Calculations on thermal-mode ALD Ru on Ru(10-15) (precursor: Ru(tmm)(CO)3, tmm = trimethylenemethane, co-reactant: O3) (doses: 10 Pa for 2 s then 100 Pa for 10 s, with 5 s purges, tmm: trimethylenemethane) with a mean-field microkinetic model on r2SCAN+rVV10//rev-vdW-DF2 (worse than guessing on published processes) (remark: this model missed its lab check; every site acts as a step edge in the model; the precursor already loosens a ligand as it lands; the model has no sink for the precursor's carbon, so any that stays limits growth; saturation is unsure, as dense layers rebuild the surface) yield an ALD window start temperature (temperature scan 50 to 400 °C) of 125 °C.